Formula, Space group, Functional, Result
Pd6Au2Ga, "P4_2/mnm, tetragonal", DFT-r2SCAN, field gradient Vzz (Ga) 4.18 ×10²¹ V/m²; field gradient's asymmetry (Ga) 0.04; quadrupole coupling size (Ga) 17.3 MHz; highest NQR line (Ga) 8.65 MHz
ordered W0.25Mo0.75, "R-3m, rhombohedral", DFT-r2SCAN, formation energy 0.00 eV per atom
Ca4InN, Cmcm, r2SCAN+rVV10, plasma frequency 1.96 eV; rms Fermi velocity 3.32 ×10⁵ m/s; resistivity times mean free path 48.3 ×10⁻¹⁶ Ω m²; lowest plasma frequency 0.59 eV; highest plasma frequency 3.01 eV; resistivity times mean free path along best axis 23.3 ×10⁻¹⁶ Ω m²
Hf2GeSb3, P-4m2, DFT-r2SCAN, colour CIELAB (L*) 78; colour CIELAB (a*) -2; colour CIELAB (b*) 1; colour CIELAB (C*) 3
Pd4InBi, C2/m, DFT-r2SCAN, elastic constant (C11) 179 GPa; elastic constant (C12) 116 GPa; elastic constant (C13) 114 GPa; elastic constant (C22) 127 GPa; elastic constant (C23) 123 GPa; elastic constant (C33) 143 GPa
Pt3AgGa2, "P4/mmm, tetragonal", DFT-r2SCAN, unscreened plasma energy of free electrons 6.64 eV; least unscreened plasma energy over polarisations 6.11 eV; plasmonic quality −ε1/ε2 at 633 nm 0.21; sunlight absorbed by an opaque piece 37 %; daylight through a 10 nm film 30 %; width of hyperbolic range 0.00 eV
MgPd5Al2, "Pbam, orthorhombic", DFT-r2SCAN, formation energy -0.76 eV per atom
C12H9Br2NO2S, P-1, r2SCAN+rVV10, nearest neighbours (H–N) 1.02 Å; nearest neighbours (C–H) 1.08 Å; nearest neighbours (C–C) 1.38 Å; nearest neighbours (O–S) 1.44 Å; nearest neighbours (C–Br) 1.90 Å